Computed values

According to PBE0-D3(BJ) on r²SCAN+rVV10 geometries, the reaction B-N + HCl → B-Cl + H-N of one molecule with one B-N bond in amorphous sp²-bonded BN (lowest found in a search over such bonds) (remark: the same calculation in r2SCAN+rVV10 missed its lab check on reaction energies; the glass is a bond-switching model) has a reaction energy (from the free gas and the empty glass, negative if favourable) of -2.64 eV.
At the r²SCAN+rVV10 level, the Pd(111) surface carrying 3.8 adsorbed oxygen atoms per nm², with no termination before adsorption (cell area 0.79 nm²) (remark: from a provisional projection; its electronic state is in doubt; r2SCAN+rVV10's magnetism here may be an artefact) shows a mean O-Pd ICOHP (added O bonded to 3 Pd, in an fcc hollow) of -3.04 eV and a mean O-Pd bond order ICOBI (added O bonded to 3 Pd, in an fcc hollow) of 0.41.
At the PBEsol on HSE06 geometries level, Re on Ga's site in wurtzite GaN in P63mc (charge +1, spin 1/2, about Cs symmetry, nucleus: Ga with 4 N at 1.92 to 2.00 Å, 3.1 Å from the atom with the most spin, mean of 4 alike) (remark: the isotropic part lacks core polarization) shows an isotropic ⁶⁹Ga hyperfine coupling a of 103 MHz and an axial ⁶⁹Ga hyperfine coupling b (A∥ = a + 2b) of 5.83 MHz.
At the DFT-r2SCAN level, an O atom (bonded to 3 Ga; 3.05 Å from the defect) at an O vacancy with one H 2.0 Å away (charge -1; as H on metal; the missing O was bonded to 2 Ga and 2 Zn; the metals nearest to the vacant site are Ga at 1.5 Å, Zn at 1.6 Å, Ga at 2.0 Å, Zn at 2.7 Å and Zn at 2.8 Å) in Ga-Zn-O in the amorphous phase (Ga:Zn at. ratio 2:1) (remark: such values missed their lab check; a learned potential made the glass; metals trap two of the electrons) shows a quadrupole coupling C_Q of ¹⁷O of 5.83 MHz and a field-gradient asymmetry η of 0.29.
According to DFT-r2SCAN, an O atom (bonded to 1 In and 4 Zn; to 1 In and 3 Zn without the defect; 3.64 Å from the defect) at an O vacancy holding one H (charge -1; as H on metal; the missing O was bonded to 2 In and 2 Zn; nearest metals Zn at 1.9 Å, In at 1.9 Å, Zn at 2.1 Å, In at 2.4 Å and Zn at 2.7 Å) in In-Zn-O in the amorphous phase (In:Zn at. ratio 1:3) (remark: such values missed their lab check; a learned potential made the glass; it may ionize in a larger cell; metals trap two of the electrons, and in HSE06 such forms are almost never as stable as charge +1) has a quadrupole coupling C_Q of ¹⁷O of 2.24 MHz and a field-gradient asymmetry η of 0.77.
At the RPBE ΔSCF on r²SCAN+rVV10 geometries level, an O atom (in C11H10Co2O5; bonded to C, and to 3 W of the surface) of the adsorbed product of the step CCTBA → CO* + C11H10Co2O5* (CCTBA dissociates at its Co-C bond) on bare W(110) (coverage 0.88 per nm²) (remark: not checked against measurements; the product may have lower forms) shows a core-level O 1s binding-energy shift (relative to O bonded to C in gaseous CCTBA, after adding the adsorbate-free surface's work function) of -2.50 eV.
According to r²SCAN+rVV10, the Au(100) surface carrying 5.9 adsorbed fluorine atoms per nm², with no termination before adsorption (cell area 1.34 nm²) has a number of broken back bonds in the cell of 0.
According to DD-PBE0 on HSE06 geometries, the (Y_Al + V_Al) complex in wurtzite AlN in P63mc, #186 (charge 0, spin 3/2, about Cs symmetry, nucleus: Al with 4 N at 1.87 to 1.88 Å, 1.88 Å from the atom with the most spin, mean of 2 alike) (remark: the sign means little, as η is near 1) has a quadrupole coupling eQVzz/h of ²⁷Al of 2.76 MHz.
At the HSE06 ΔSCF on r²SCAN geometries level, an O atom (of a hydroxyl; neighbours Ga at 1.99 Å (which has 4 O), In at 2.25 Å (5 O), In at 2.30 Å (6 O); H at 1.025 Å; 1.02 Å from the defect) at interstitial H (charge -1; as a hydroxyl; nearest metals In at 2.6 Å, In at 2.7 Å, Ga at 2.7 Å, In at 2.8 Å and In at 3.0 Å) in amorphous In-Ga-Zn oxide (In:Ga:Zn = 2:1:2) (remark: a learned potential made the glass; it may ionize in a larger cell; metals trap two of the electrons, and in HSE06 such forms are almost never as stable as charge +1; includes a lasting rearrangement of the glass; without the cell's charged background, about 0.2 eV higher per unit of positive charge) shows a core-level O 1s binding-energy shift (relative to its element's mean in the defect-free film) of 1.24 eV.
According to rev-vdW-DF2, HCHO* → CH2* + O* on Al/Cu-terminated θ-CuAl2(101) (remark: this method missed its lab check) has an activation barrier from the adsorbed reactant of 0.61 eV and an energy of the transition state relative to the gas-phase reactant of -0.99 eV.
At the binary-encounter-Bethe (BEB) theory on G0W0 levels//ωB97X-D3(BJ) level, gaseous GaH2F (name: fluorodihydridogallium) (remark: not checked against measurements) shows a total electron-impact ionization cross section at 100 eV of 4.94 Å², a total electron-impact ionization cross section at 200 eV of 4.41 Å², a total electron-impact ionization cross section at 500 eV of 2.96 Å² and a total electron-impact ionization cross section at 1000 eV of 1.93 Å².
At the level of a mean-field microkinetic model on optB88-vdW//rev-vdW-DF2 (worse than guessing on published processes), thermal ALD of TiSi2 on Si-terminated C54-TiSi2(111) from TiI4, then SiH3N(CH3)2 (doses: 10 Pa for 2 s then 100 Pa for 10 s, with 5 s purges) (remark: this model missed its lab check; some by-products' volatility is assumed; saturation is unsure, as dense layers rebuild the surface; no growth of TiSi2, with solid C favoured; that may be false, as this functional puts deposition too far uphill) shows a net Ti growth per cycle (300 °C) of 0.055 atoms/nm².
At the DFT-r2SCAN level, a Ge dangling bond (backed by two Ge and one O) with added O near the interface of GeO2 on Ge(001) (0.8 Å into the Ge from interface 1) (remark: one site in one model; one charge is only metastable; a lower structure may be missing; the passivant also bonds to other atoms; includes a wider rearrangement of the stack; its depth differs with its charge; the same calculation in HSE06 missed its lab check) shows a transition level above valence band of Ge (+1/-1) of -0.08 eV and a transition level above valence band of Ge (0/-1) of -0.26 eV.
According to transition-state theory on rev-vdW-DF2//r²SCAN+rVV10, the reaction Ga-O-H* + SiH3(NiPr2) → Ga-O-SiH3* + HNiPr2 (next cycle's ligand exchange; following O-H* + GaMe3 → O-GaMe2* + CH4 and then O-GaMe2* + H2O → O-GaMe(OH)* + CH4 and then O-GaMe(OH)* + H2O → O-Ga(OH)2* + CH4; the grafted Ga is bonded to one O and one OH of the surface) on α-cristobalite SiO2(101) at a hydroxyl coverage of 4.9 nm⁻² (one OH per silanol Si) (simulation cell of area 1.63 nm²) (remark: r2SCAN+rVV10 missed its lab check on barriers; a barrierless path may exist; the reference surface relaxed to a lower form; the starting fragment isn't quite the equation's) has a log10 of the rate constant of crossing the barrier in s⁻¹ (from an intermediate, 100 °C) of 1.8, a log10 of the rate constant of crossing the barrier in s⁻¹ (from an intermediate, 200 °C) of 3.9, a log10 of the rate constant of crossing the barrier in s⁻¹ (from an intermediate, 300 °C) of 5.3 and a log10 of the rate constant of crossing the barrier in s⁻¹ (from an intermediate, 400 °C) of 6.3.
At the rev-vdW-DF2 level, the reaction Ni(EtCp)2* → Ni(EtCp)* + (EtCp)* on Ni/Si-terminated NiSi(111) precovered with 2.6 Si per nm² (A = 1.54 nm²) (remark: this method missed its lab check on clean surfaces' barriers; DFT didn't follow the whole path; the clean surface's value is doubtful) shows an energy of the transition state less that on the clean surface, both relative to the gas of 0.90 eV.
According to PBEsol ΔSCF on r²SCAN+rVV10 geometries, a C atom (in C6H16HfN2; bonded to 3 H and C; one of 2 alike) of the adsorbed product of the step O-H* + O-Hf(NEtMe)3* → (O)2Hf(NEtMe)2* + HNEtMe (earlier: Hf(NEtMe)4 binds at O-H and loses NEtMe as HNEtMe) on a-Ta2O5 functionalized with OH at 4.7 groups/nm² (θ = 0.79 nm⁻²) (remark: its lab check passed, but had no case like this; one small patch, and a learned potential made the glass; the surface is metastable, as it has a lower form; the product may have lower forms) has a core-level C 1s binding energy (from the vacuum level of the adsorbate-free surface, calibrated to one measured line) of 289.40 eV.